First-principles data

Co(0001) (clean surface), reaction CoCp(CO)2 → Co(CO)2* + C5H5* (CoCp(CO)2 = dicarbonyl(cyclopentadienyl)cobalt) at a full inhibitor layer of aniline (bound by aniline → C6H6N* + ½ H2; 2.0 per nm²), less one molecule per cell,, slab cell with a surface area of 1.47 nm² / rev-vdW-DF2//r2SCAN+rVV10 (remark: not checked against measurements; from a constrained structure, not a true saddle; other bonds change too) / saddle-point energy relative to the isolated reactants: -1.39 eV / surface reaction barrier starting from the adsorbed state: 1.33 eV / transition-state energy difference between the inhibited and uninhibited surfaces (inhibited − uninhibited, each at its best site): 0.85 eV
a-SiO2 (4.1 OH/nm²) bearing O-Ru(EtCp)* formed by O-H* + Ru(EtCp)(NC4H4) → O-Ru(EtCp)* + C4H4NH, H2 adsorbed, 10 Pa gas pressure, 1.45 nm² cell / transition-state theory on rev-vdW-DF2//r2SCAN+rVV10 (remark: not checked against measurements; one patch of a glass that a learned potential made; the precursor's own reaction is doubtful; the slab has a lower form) / log10 θ_eq of the intact molecule at 250 °C, neglecting reactions: -7.4
amorphous HfO2 surface with an OH density of 6.7 nm⁻², reaction O-H* + HfCp(OMe)3 → O-Hf(OMe)3* + CpH (HfCp(OMe)3 = (cyclopentadienyl)trimethoxohafnium) at a full inhibitor layer of butanethiol (bound by BuSH + OH* → C4H9S* + H2O; 3.3 per nm²), 10 Pa gas pressure, 1.19 nm² cell / transition-state theory on optB88-vdW//r2SCAN+rVV10 (remark: not checked against measurements; one patch of a glass that a learned potential made; with estimated vibrations) / log10(k/s⁻¹) from the adsorbed state at 250 °C: -4.9
Cu(111) (clean surface), inhibitor layer of isopropanol (bound by iPrOH → C3H7O* + ½ H2), slab cell with a surface area of 1.48 nm² / r2SCAN+rVV10 (remark: this method missed its lab check on layers' densities and losses) / coverage at saturation, defined by site exhaustion or by further molecules gaining over 0.5 eV less than the first: 3.4 molecules per nm²
W(110) (clean surface), reaction MoCl5 → MoCl4* + Cl* at a full inhibitor layer of imidazole (bound by imidazole → C3H3N2* + ½ H2; 6.1 per nm²), slab cell with a surface area of 1.48 nm² / optB88-vdW//r2SCAN+rVV10 (remark: not checked against measurements; the adsorbed precursor is ionized, so this holds only at about one per cell; the inhibitors move aside, over an unknown barrier) / surface reaction barrier starting from the adsorbed state: 1.88 eV
bare W-terminated (0001) surface of WC, reaction [C6H5N]H* + HfCl4 → [C6H5N]HfCl3* + HCl at a full inhibitor layer of aniline (bound by aniline → C6H6N* + ½ H2; 3.4 per nm²), slab cell with a surface area of 0.88 nm² / r2SCAN+rVV10 (remark: not checked against measurements; from a constrained structure, not a true saddle; the layer has a lower form; the products lie above the transition state) / saddle-point energy relative to the isolated reactants: 0.32 eV
NH-terminated TiN(111) (a full NH monolayer on the sites of the next N layer), reaction N-H* + Hf(OtBu)4 → N-Hf(OtBu)3* + tBuOH (Hf(OtBu)4 = tetrakis(tert-butoxo)hafnium), 10 Pa gas pressure, 1.47 nm² cell / transition-state theory on optB88-vdW//r2SCAN+rVV10 (remark: r2SCAN+rVV10 missed its lab check on sticking probabilities; the saddle covers only part of the step) / Arrhenius parameter E_a for the rate constant from the adsorbed state at 250 °C: 0.83 eV / log10(k/s⁻¹) from the adsorbed state at 250 °C: 2.3 / log10 k_r (reverse reaction, k_r in s⁻¹) at 250 °C: 9.7 / log10 of the reaction probability per surface collision at 250 °C: -6.3
Ru(0001) (clean surface), reaction C8H17S* → C8H16 + SH* at a full inhibitor layer of 1-octanethiol (bound by OctSH → C8H17S* + ½ H2; 5.7 per nm²), slab cell with a surface area of 1.57 nm² / transition-state theory on r2SCAN+rVV10 (remark: this method missed its lab check on layers' densities and losses; the loss may only thin the layer; with estimated vibrations) / log10 of the site-normalised net rate (s⁻¹) at 150 °C, parallel reactions not considered: -9.6 / log10 of the site-normalised net rate (s⁻¹) at 250 °C, parallel reactions not considered: -4.3 / log10 of the site-normalised net rate (s⁻¹) at 350 °C, parallel reactions not considered: -0.7 / log10 of the site-normalised net rate (s⁻¹) at 450 °C, parallel reactions not considered: 1.8